Calculated properties

At the DFT-r2SCAN level, GaTi<sub>2</sub>Hf (P4/mmm) shows a density of states N(E) averaged over approximately E<sub>F</sub> ± 0.2 eV of 0.908 states/eV per atom, a Drude plasma energy ħω_p averaged over directions of 3.551 eV, a Drude ħω_p (ab-plane component) of 3.504 eV, a c-axis Drude plasma frequency of 3.643 eV, a ⟨ρλ⟩ (orientational average) of 12.68 10⁻¹⁶ Ω m² and a basal-plane ρλ of 12.99 10⁻¹⁶ Ω m².
At the PBEsol+SOC level, FeMn<sub>2</sub>Si (F-43m) (remark: not the ground state; doubtful) shows a density of states N(E) averaged over approximately E<sub>F</sub> ± 0.2 eV of 0.462 states/eV per atom, a max. atomic spin moment m<sub>s</sub> of 2.646 μB and a maximum absolute site-resolved orbital moment m<sub>orb</sub> of 0.014 μB.
According to DFT-HSE06, Si3C (R3m) (at 5 GPa) has a density of states N(E) averaged over approximately E<sub>F</sub> ± 0.2 eV of 0.145 states/eV per atom.
At the DFT-PBEsol level, ordered TaW<sub>0.5</sub>Mo<sub>0.5</sub>N<sub>2</sub> (Amm2) shows a density of states N(E) averaged over approximately E<sub>F</sub> ± 0.2 eV of 0.396 states/eV per atom, a modulus of rigidity (Hill average) of 209.7 GPa, an aggregate Young's modulus Y (VRH) of 530.1 GPa, a Poisson's ratio from the Hill-averaged bulk and shear moduli of 0.264, a polycrystalline longitudinal sound velocity of 6.820 km/s and a transverse sound velocity v<sub>t</sub> of the polycrystalline aggregate of 3.862 km/s.
At the DFT-r2SCAN level, CaGeN (P4/nmm) shows a density of states N(E) averaged over approximately E<sub>F</sub> ± 0.2 eV of 0.167 states/eV per atom.
At the AM05 level, Zn<sub>4</sub>LuCa (F-43m) shows a density of states N(E) averaged over approximately E<sub>F</sub> ± 0.2 eV of 0.413 states/eV per atom.
At the DFT (LDA) level, InZn<sub>2</sub> (Pmmn) shows a density of states N(E) averaged over approximately E<sub>F</sub> ± 0.2 eV of 0.342 states/eV per atom.
According to DFT-HSE06, Ga<sub>2</sub>AgSc (P4/mmm) has a density of states N(E) averaged over approximately E<sub>F</sub> ± 0.2 eV of 0.425 states/eV per atom, a Fermi velocity averaged over the Fermi surface of 7.659 10⁵ m/s, a modulus of rigidity (Hill average) of 46.36 GPa, an aggregate Young's modulus Y (VRH) of 117.7 GPa, an elastic stiffness coefficient c<sub>11</sub> of 132.8 GPa and an elastic stiffness coefficient c<sub>12</sub> of 59.23 GPa.
At the TM level, PdV<sub>8</sub> (I4/mmm) (P = 3 GPa) shows a density of states N(E) averaged over approximately E<sub>F</sub> ± 0.2 eV of 1.046 states/eV per atom.
At the optB88-vdW level, AlZnPdRh (P4mm) (P = 12 GPa) shows a density of states N(E) averaged over approximately E<sub>F</sub> ± 0.2 eV of 0.286 states/eV per atom and a Fermi velocity averaged over the Fermi surface of 6.209 10⁵ m/s.
At the SCAN level, GaZn<sub>2</sub>YMg (I-4m2) shows a density of states N(E) averaged over approximately E<sub>F</sub> ± 0.2 eV of 0.403 states/eV per atom.
According to TPSS, Re<sub>2</sub>NbZr (P4/mmm) (sheared by +2.25% between the [100] and [001] axes) has a density of states N(E) averaged over approximately E<sub>F</sub> ± 0.2 eV of 0.600 states/eV per atom and a Fermi velocity averaged over the Fermi surface of 5.338 10⁵ m/s.
According to vdW-DF-cx, InNi<sub>4</sub>Y (F-43m) has a density of states N(E) averaged over approximately E<sub>F</sub> ± 0.2 eV of 0.708 states/eV per atom.
According to DFT-r2SCAN, Ga<sub>2</sub>Cu<sub>2</sub>ScMg (P-3m1) has a density of states N(E) averaged over approximately E<sub>F</sub> ± 0.2 eV of 0.404 states/eV per atom, a Drude plasma energy ħω_p averaged over directions of 5.845 eV, a Drude ħω_p (ab-plane component) of 5.203 eV, a c-axis Drude plasma frequency of 6.953 eV, a ⟨ρλ⟩ (orientational average) of 11.17 10⁻¹⁶ Ω m² and a basal-plane ρλ of 13.43 10⁻¹⁶ Ω m².
At the DFT-r2SCAN level, PtAuAl2 (Fm-3m) shows a density of states N(E) averaged over approximately E<sub>F</sub> ± 0.2 eV of 0.236 states/eV per atom and a Fermi velocity averaged over the Fermi surface of 12.02 10⁵ m/s.
At the mBEEF level, ordered W<sub>2.5</sub>Mo<sub>0.5</sub>Al (P-4m2) shows a density of states N(E) averaged over approximately E<sub>F</sub> ± 0.2 eV of 0.412 states/eV per atom.